{"formula": "(100)-oriented GeSiO4 surface", "sg": "#31", "case": "8.3-Å-thick slab", "xc": "PBEsol", "electron affinity (EA) [eV]": 5.5}
{"formula": "Mg2GeO4", "sg": "#227", "case": "V_Ge×, 28 atoms/cell", "xc": "PBEsol", "total magnetization of the cell [μ_B]": 3.999}
{"formula": "Ni6PdCoGe4Si4", "sg": "#8", "xc": "PET-OMat-S (machine-learned potential)", "bulk modulus K [GPa]": 149}
{"formula": "(11-20)-oriented ZnGeN2 surface", "sg": "#160", "case": "9.5-Å-thick slab", "xc": "PBEsol", "VBM depth below vacuum [eV]": 5.4}